Calculated properties

InAl4N5 (space group I-4) | HSE06 | volume 11 Å³ per atom
Gd2RuO5 (space group P21/c) | r²SCAN+rVV10 | formation energy -2.8 eV per atom